According to RPA@r²SCAN, Mo2Si (I4/mcm, No. 140) has an enthalpy of formation of -0.3 eV atom⁻¹.